DFT results

the reaction CH3N(CH3)CH2CHN(CH3)CH3* → CH3N(CH3)CH2CN(CH3)CH3* + H* on Ni(111)
functional: RPBE//rev-vdW-DF2
reaction barrier measured from the adsorbed reactant: 0.58 eV

elementary step RuOF* → RuO* + F* on O-covered Ru(0001) with 7.9 preadsorbed O atoms per nm², 1.02 nm² cell
functional: rev-vdW-DF2
remark: this method missed its lab check on clean surfaces' barriers; the barrier may be too high, as the path starts above the reactants' lowest state
reaction barrier measured from the adsorbed reactant: 1.28 eV
reverse activation energy relative to the separately adsorbed products: 0.26 eV
coverage-induced shift of the transition-state energy from its clean-surface value, both relative to the gas phase: 1.63 eV